Computed values

| Crystal | System | Functional | Remark | Reaction energy at infinite separation of the adsorbed species [eV] |
|---|---|---|---|---|
| dissociation of adsorbed CH$_{2}$CHCH$_{2}$ into adsorbed CH$_{2}$CHCH and adsorbed H on Ni-terminated δ-Ni$_{2}$Si(100), axes ordered b < a < c, at a SiCl precoverage of 5.7 nm⁻² | surface cell area 1.05 nm² | rev-vdW-DF2 | not checked against measurements; the layer rearranges into a higher form than its reference, and a lower one may exist | 0.47 |